Simulation summary

Within non-spin-polarized r²SCAN+rVV10//rev-vdW-DF2, the elementary step CH3C(CH)C(CH2)CH3* + O* → CH3C(C)C(CH2)CH3* + OH* on Ru(0001) (remark: the same calculation in rev-vdW-DF2 missed its lab check; these minima needn't be the lowest) is found to have an intrinsic forward barrier from the minimum immediately before the transition state of 1.275 eV and a reverse barrier height measured from the first local minimum past the saddle point of 0.993 eV.